Sr2CuAu3Sn4 (P1) by WC (remark: doubtful: it includes the strain energy of another functional's geometry) → energy of mixing from SrCu2Sn2 and SrAu2Sn2 in the C2/m structure -0.569 meV/atom